* CHf [Fm-3m, No. 225], vacancy-assisted tungsten migration, substitutional on the Hf site, paired with V_Hf: PBEsol on r2SCAN geometries (remark: not checked against measurements) impurity–vacancy binding energy (positive if attractive) 0.64 eV
* Nb4N3 [I4/mmm], Ca migration by the vacancy mechanism, on Nb's site, paired with a vacancy of Nb: RPBE on r2SCAN geometries (remark: not checked against measurements) impurity–vacancy binding energy (positive if attractive) 0.05 eV